Computed values

Compound & Space group & Functional & Result \\
\hline
chalcopyrite ZnSnN2 & - & r²SCAN shifted to the HSE06 gap & theoretical absorption onset relative to the band gap 0.01 eV; direct absorption onset at α = 10 μm⁻¹ 2.25 eV; linear absorption coefficient (direct transitions, 589 nm) 9.2 per μm; theoretical maximum power conversion efficiency of a 0.5 μm thick solar cell from direct absorption 32.7 % \\
hexagonal Ti4PN2S & P-6m2, No. 187 & r2SCAN & product of resistivity and electron mean free path along the least favourable axis 16.0 ×10⁻¹⁶ Ω m² \\
tetragonal NbPd5P & P4/mmm, No. 123 & r2SCAN & stiffness matrix element C11 229 GPa; stiffness matrix element C12 181 GPa; stiffness matrix element C13 158 GPa; stiffness matrix element C33 263 GPa; stiffness matrix element C44 54.7 GPa; stiffness matrix element C66 69.4 GPa \\
rhombohedral Y2AsS & R-3m, No. 166 & r2SCAN & bulk modulus B 88 GPa \\
tetragonal Tl2CdCl2F2 & I4/mmm, No. 139 & r2SCAN & conduction-band effective mass 0.47 m_0 \\
triclinic Li5MnO4 & P-1, No. 2 & r²SCAN+U & minimum lithium–oxygen bond distance d_min 1.88 Å; minimum manganese–oxygen bond distance d_min 1.94 Å \\
tetragonal AlCrSbO6 & P42nm, No. 102 & r²SCAN+U & average Al Bader charge 2.60 e; average Cr Bader charge 2.14 e; average Sb Bader charge 3.11 e; average O Bader charge -1.31 e \\
Y5BS4 & I4/m & r2SCAN & product of resistivity and electron mean free path along the least favourable axis 22.8 ×10⁻¹⁶ Ω m² \\
CrNi14Ge & P4/mmm & r2SCAN & normalized volume derivative of the magnetic moment, (V/M)(dM/dV) 1.49; bulk modulus (K) 201 GPa \\
monoclinic Ba2TeSe4 & P21/m, No. 11 & r²SCAN+rVV10 & dE_g/dP -9.8 meV/GPa; theoretical bandgap volume deformation potential αV 0.32 eV; theoretical direct band gap deformation potential ∂Eg,dir/∂ln V 0.32 eV; bulk modulus (K) 32.3 GPa \\
In4GaBi3 & C2/m & r²SCAN+rVV10 & product of resistivity and electron mean free path along the least favourable axis 18.5 ×10⁻¹⁶ Ω m² \\
hexagonal Eu3Rh4Al12 & P63/mmc, No. 194 & r2SCAN & unscreened intraband plasma energy 1.95 eV; minimum unscreened plasma energy over polarizations 1.32 eV; lowest plasmon frequency 15.60 eV; solar absorptivity of the opaque material 48 %; T_lum (film thickness 10 nm) 26 %; bandwidth of hyperbolic dispersion 0.00 eV \\
hexagonal PrZnGa & P63/mmc, No. 194 & r2SCAN & ε″ (interband, 0.5 eV) 103; ε″ (interband, 0.75 eV) 30; ε″ (interband, 1 eV) 23; ε″ (interband, 1.25 eV) 24; ε″ (interband, 1.5 eV) 19; ε″ (interband, 2 eV) 13 \\
triclinic BaAu(HF2)F4 & P-1, No. 2 & r2SCAN & E_above_hull 11 meV atom⁻¹; cohesive energy 3.82 eV/atom; mass density 5.53 g/cm^3; DFT+SOC formation energy -2.377 eV/atom \\
tetragonal CuMnS2 & I-42d, No. 122 & r2SCAN & heat of formation -0.7 eV/atom \\
triclinic CuC12N4H8Br2 & P-1, No. 2 & r²SCAN+rVV10 & Br NQCC (absolute value) 207 MHz; maximum bromine nuclear quadrupole resonance (NQR) frequency 103 MHz \\
orthorhombic Sc2MgNb & Cmmm, No. 65 & r2SCAN & shear modulus 27.1 GPa; Young's modulus E 71.4 GPa; Poisson coefficient 0.32; mass density 3.92 g/cm^3; bulk modulus (K) 64.7 GPa; universal anisotropy index A^U 3.8 \\
tetragonal Fe9ZnSi2 & I4/mmm, No. 139 & r2SCAN & intraband plasma frequency 5.28 eV; rms Fermi velocity ⟨v_F²⟩^(1/2) 4.54 ×10⁵ m/s; resistivity–mean free path product (ρλ) 10.2 ×10⁻¹⁶ Ω m²; minimum plasma frequency 5.24 eV; ħω_p (max) 5.36 eV; figure of merit ρλ along the optimal transport axis 9.80 ×10⁻¹⁶ Ω m² \\
orthorhombic LaPt5Ga2 & Immm, No. 71 & r2SCAN & Ga NQCC (absolute value) 26.8 MHz; maximum gallium nuclear quadrupole resonance (NQR) frequency 14.4 MHz \\
tetragonal LaSc3Ag2 & P4/mmm, No. 123 & r2SCAN & heat of formation -0.1 eV/atom \\
LaZr2Cu & P4mm & r2SCAN & ε″ (interband, 3 eV) 11; ε″ (interband, 5 eV) 6.7 \\
BaAg12 & I4/mmm & r2SCAN & intraband plasma frequency 4.90 eV; rms Fermi velocity ⟨v_F²⟩^(1/2) 8.33 ×10⁵ m/s; resistivity–mean free path product (ρλ) 18.0 ×10⁻¹⁶ Ω m²; minimum plasma frequency 4.56 eV; ħω_p (max) 5.07 eV; figure of merit ρλ along the optimal transport axis 17.4 ×10⁻¹⁶ Ω m² \\
U3Fe2Ge7 & Cmmm & r2SCAN & DOS at EF with SOC 0.65 per eV per atom \\
monoclinic BaRh2P2 & C2/c, No. 15 & r2SCAN & average volume of barium atoms by Bader partitioning 25.5 Å³; average volume of rhodium atoms by Bader partitioning 19.0 Å³; average volume of phosphorus atoms by Bader partitioning 18.0 Å³ \\
orthorhombic Pt7Ag5 & Pmm2, No. 25 & r2SCAN & heat of formation 0.0 eV/atom \\
monoclinic Na2WF7 & C2/c, No. 15 & r²SCAN+U & minimum tungsten–fluorine bond distance d_min 1.94 Å; minimum sodium–fluorine bond distance d_min 2.31 Å \\
monoclinic Hf2NiP & P21/m, No. 11 & r2SCAN & average volume of hafnium atoms by Bader partitioning 14.2 Å³; average volume of nickel atoms by Bader partitioning 16.8 Å³; average volume of phosphorus atoms by Bader partitioning 19.2 Å³ \\
triclinic CsLi2Cu2Br6 & P-1, No. 2 & r²SCAN+rVV10 & magnetization 0.040 T; spin polarization at the Fermi level -100 % \\
hexagonal Zr3IrPt2Al3 & P-62m, No. 189 & r2SCAN & real dielectric function ε1(633 nm) 2.5; imaginary part of the dielectric function at 633 nm 19 \\
trigonal Pr2O2S & P-3m1, No. 164 & r2SCAN & average volume of praseodymium atoms by Bader partitioning 18.2 Å³; average volume of oxygen atoms by Bader partitioning 15.4 Å³; average volume of sulfur atoms by Bader partitioning 29.0 Å³ \\
tetragonal Ni3Pt & I4/mmm, No. 139 & r2SCAN & average Ni Bader charge 0.23 e; average Pt Bader charge -0.69 e \\
cubic Rh2FeAl & Fm-3m, No. 225 & r2SCAN & abs. cross section per particle volume (small sphere in water, 400–700 nm) 9.5 μm²/μm³; abs. cross section per particle volume (small sphere in water, 700–1350 nm) 4.4 μm²/μm³ \\